First-principles data

[HSE06 on r2SCAN+rVV10 geometries] polar orthorhombic (Pca21) ZrO₂ with Ba on 3.12% of the cation sites and compensating vacancies on 1.56% of the O sites, biaxially strained (-3%) (111) film, single Zr₃₁BaO₆₃ SQS, coherent polarization reversal through the tetragonal structure (remark: not checked against measurements; the tetragonal structure is distorted; the reversed state isn't stable): barrier height to the tetragonal (t) phase = 10.2 meV per formula unit